Pb substituting for In (site 1 of 5) in Cu11In9 (P2/m) (1 in 18) was studied in r²SCAN, where its electronic DOS in a window of about ±0.4 eV centered on the Fermi energy equals 0.244 states/eV per atom.
Within GGA-PBEsol, Nb5Si3 (Fmmm) is found to have an electronic DOS in a window of about ±0.4 eV centered on the Fermi energy of 0.427 states/eV per atom.
Within HSE, substitutional Sb on the Se site in Ag2Ba2NiO2Se2 (I4/mmm) (1 in every 8 substituted) is found to have an electronic DOS in a window of about ±0.4 eV centered on the Fermi energy of 0.092 states/eV per atom, an electron spin polarization in an energy window around E_F of -0.55 % and a largest on-site spin moment of 1.719 μ_B.
Within optB88-vdW, Al4Co2CuNi (P4mm) is found to have an electronic DOS in a window of about ±0.4 eV centered on the Fermi energy of 0.406 states/eV per atom and a largest on-site spin moment of 0.001 μ_B.
Within OFR2, TiCr3C2Si2 (P3m1) is found to have an electronic DOS in a window of about ±0.4 eV centered on the Fermi energy of 0.650 states/eV per atom, an electron spin polarization in an energy window around E_F of 0.36 % and a largest on-site spin moment of 1.251 μ_B.
Within AM05, Fe4P4TaV3 (Pm) is found to have an electronic DOS in a window of about ±0.4 eV centered on the Fermi energy of 0.725 states/eV per atom.
Within LDA, Ag6SnZn6 (C2/m) is found to have an electronic DOS in a window of about ±0.4 eV centered on the Fermi energy of 0.266 states/eV per atom.
Within GGA-PBEsol, CaP2Pd2Sr (Pmm2) is found to have an electronic DOS in a window of about ±0.4 eV centered on the Fermi energy of 0.436 states/eV per atom, a modulus of rigidity (Hill average) of 34.68 GPa, a Young's modulus E in the Hill approximation of 91.59 GPa, a highest zone-center phonon frequency of the computed cell of 350.7 cm-1, a ν_H of 0.321 and a polycrystalline P-wave velocity of 4.908 km/s.
Within MS-B86bl, In at a substitutional site in Co (Fm-3m) (1 in every 27 substituted) is found to have an electronic DOS in a window of about ±0.4 eV centered on the Fermi energy of 0.716 states/eV per atom, an electron spin polarization in an energy window around E_F of -55.93 %, a net spin magnetization integrated over the cell of 46.07 μ_B and a largest on-site spin moment of 1.848 μ_B.
Substitutional Zr on the Ti site in STi (P63/mmc) (1 in every 18 substituted) was studied in r²SCAN, where its electronic DOS in a window of about ±0.4 eV centered on the Fermi energy equals 0.609 states/eV per atom.
Neutral H at an interstitial site in AlPd2Y2 (P4/mbm) (30 atoms/cell) was studied in HSE, where its electronic DOS in a window of about ±0.4 eV centered on the Fermi energy equals 0.467 states/eV per atom.
Within LDA, AlC2Hf (P4/mmm) is found to have an electronic DOS in a window of about ±0.4 eV centered on the Fermi energy of 0.532 states/eV per atom.
Within GGA-PBEsol, a neutral P interstitial in HfP4Zr3 (P3m1) (32 atoms/cell) is found to have an electronic DOS in a window of about ±0.4 eV centered on the Fermi energy of 0.409 states/eV per atom.
Pb substituting for Si in Mn5Si3-type Zr5Si3 (P63/mcm) (5.56% Pb) was studied in HSE, where its electronic DOS in a window of about ±0.4 eV centered on the Fermi energy equals 0.372 states/eV per atom.
La6TaO12 (R-3) was studied in r²SCAN, where its electronic DOS in a window of about ±0.4 eV centered on the Fermi energy equals 0.870 states/eV per atom.
C15 TaV2 was studied in WC, where its electronic DOS in a window of about ±0.4 eV centered on the Fermi energy equals 1.370 states/eV per atom.
Substitutional Ru on the Mn site in G-phase Al12Mn (1 in every 4 substituted) was studied in r²SCAN, where its electronic DOS in a window of about ±0.4 eV centered on the Fermi energy equals 0.266 states/eV per atom.
Within HSEsol, substitutional Br on the O site in OSiTi3 (Cmcm) (1 in every 6 substituted) is found to have an electronic DOS in a window of about ±0.4 eV centered on the Fermi energy of 0.333 states/eV per atom.
Within HSE, CoFeNi4Pt3 (Cm) is found to have an electronic DOS in a window of about ±0.4 eV centered on the Fermi energy of 0.302 states/eV per atom, an electron spin polarization in an energy window around E_F of -27.08 %, a largest on-site spin moment of 3.628 μ_B and a mixing enthalpy with respect to C2/m Co2Pt3Ni4 and C2/m Fe2Pt3Ni4 of -15.53 meV atom⁻¹.
Neutral antisite Y on the Sr sublattice in CoLaSrY2 (P4/mmm) (30 atoms/cell) was studied in SOGGA, where its electronic DOS in a window of about ±0.4 eV centered on the Fermi energy equals 1.278 states/eV per atom.
Within GGA-PBEsol, BiPd3 (Pmma) is found to have an electronic DOS in a window of about ±0.4 eV centered on the Fermi energy of 0.530 states/eV per atom.
Rh substituting for Fe in FeB (Cmcm) (1 in 12) was studied in WC, where its electronic DOS in a window of about ±0.4 eV centered on the Fermi energy equals 0.770 states/eV per atom, its electron spin polarization in an energy window around E_F equals -51.59 %, its net spin magnetization integrated over the cell equals 12.05 μ_B and its largest on-site spin moment equals 1.354 μ_B.
Neutral antisite W on the Nb sublattice in Nb2S8TaW (Imm2) (24 atoms/cell) was studied in optB88-vdW (remark: doubtful: the cells may differ in a second way, such as a distortion that only some of them made, so their differences needn't come from the stated change), where its electronic DOS in a window of about ±0.4 eV centered on the Fermi energy equals 0.511 states/eV per atom.
Sc3PdGa5 (P-62m) was studied in HSE, where its electronic DOS in a window of about ±0.4 eV centered on the Fermi energy equals 0.211 states/eV per atom, its modulus of rigidity (Hill average) equals 74.34 GPa, its Young's modulus E in the Hill approximation equals 180.4 GPa, its c11 equals 192.1 GPa, its c12 equals 54.46 GPa and its c13 equals 65.61 GPa.
Within r2SCAN+D3(BJ), a neutral Hf-site vacancy (site 4 of 4) in Hf4Se7Te (P3m1) (36 atoms/cell) is found to have an electronic DOS in a window of about ±0.4 eV centered on the Fermi energy of 0.293 states/eV per atom.
Within r2SCAN+rVV10, CoGa2Zr (Cmcm) is found to have an electronic DOS in a window of about ±0.4 eV centered on the Fermi energy of 0.541 states/eV per atom.
Within r2SCAN+SOC, substitutional P on the Te site in Te4Zr5 (I4/m) (1 in every 12 substituted) is found to have an electronic DOS in a window of about ±0.4 eV centered on the Fermi energy of 0.667 states/eV per atom.
Within HSE, a neutral In-site vacancy in Ag6AlIn (R-3) (32 atoms/cell) is found to have an electronic DOS in a window of about ±0.4 eV centered on the Fermi energy of 0.263 states/eV per atom.
Neutral O at an interstitial site in Au8Cu (I4/mmm) (27 atoms/cell) was studied in r2SCAN+D3(BJ), where its electronic DOS in a window of about ±0.4 eV centered on the Fermi energy equals 0.254 states/eV per atom.
Within HISS, YbAl2 (Fd-3m) is found to have an electronic DOS in a window of about ±0.4 eV centered on the Fermi energy of 0.412 states/eV per atom.
Pd5Cu5B2 (F-43m) was studied in BEEF-vdW, where its electronic DOS in a window of about ±0.4 eV centered on the Fermi energy equals 0.309 states/eV per atom.
A neutral Ir-site vacancy in AlIr2Zn (P4/mmm) (32 atoms/cell) was studied in TM, where its electronic DOS in a window of about ±0.4 eV centered on the Fermi energy equals 0.346 states/eV per atom.